An O atom (of a hydroxyl; neighbours Ga at 1.90 Å (which has 4 O), Zn at 1.97 Å (4 O); H at 1.032 Å; 1.03 Å from the defect) at interstitial H (charge +1; as a hydroxyl; nearest metals Ga at 2.3 Å, Zn at 2.3 Å, Ga at 2.7 Å, Ga at 3.0 Å and Ga at 3.6 Å) in amorphous gallium zinc oxide with an atomic Ga:Zn ratio of 5:1 was studied in r²SCAN with a full core hole (remark: such values missed their lab check; a learned potential made the glass), where its shift of the onset of the O K-edge absorption (relative to the same atom without the defect) equals 0.96 eV and its shift of the centroid of the O K-edge absorption (relative to the same atom without the defect) equals 1.19 eV.
on-surface decomposition of Mo(N(CH$_3$)$_2$)4* to Mo(N(CH$_3$)$_2$)3* and N(CH$_3$)$_2$* on Mo(321) with an O coverage of 13.2 per nm² (1.67 nm² cell) was studied in harmonic transition-state theory on optB88-vdW//rev-vdW-DF2 (remark: the same calculation in rev-vdW-DF2 missed its lab check on clean surfaces' barriers; the layer has a lower arrangement that the search missed), where its log10 of the forward rate constant in s⁻¹ (200 °C) equals 12.6, its log10 of the forward rate constant in s⁻¹ (300 °C) equals 12.6, its log10 of the forward rate constant in s⁻¹ (400 °C) equals 12.6 and its log10 of the reaction probability per collision from the gas (300 °C, if the layer doesn't block it) equals 0.0.